Simulation summary

GdAl7Nb8O32 [Pm] was studied in DFT (r2SCAN), where its formation enthalpy equals -3.08 eV/atom. tetragonal barium chromate [I41/a, tetragonal] was studied in DFT (r2SCAN), where its calculated density equals 4.48 g/cm³, its ΔE vs. competing phases equals 27 meV per atom and its atomization energy per atom equals 5.37 eV/atom. Experiment gives BaCrO4 (orthorhombic, Pnma) a density of 4.498 g/cm³ (288 K). Within DFT (r2SCAN), PdCu5Sb3 [Pmmn] is found to have a formation enthalpy of -0.06 eV/atom. Within DFT (r2SCAN), the (20-21) face of hexagonal PtNi [P63/mmc, hexagonal] is found to have a surface energy σ of 1.75 J/m^2. Within DFT (r2SCAN), orthorhombic zinc uranate [Pbcn, orthorhombic] is found to have a volume per atom of 12.5 Å^3/atom. Within r2SCAN+U, a neutral nickel vacancy in tetragonal NiMgO2 [P4/mmm, tetragonal] is found to have a change in total cell magnetization due to one vacancy of 0.00 μB. trigonal NbTaC [P3m1, trigonal] was studied in DFT (r2SCAN), where its formation enthalpy equals -0.64 eV/atom. Within DFT (r2SCAN), tetragonal ZrHfCN [P4/nmm, tetragonal] is found to have a formation enthalpy of -1.56 eV/atom.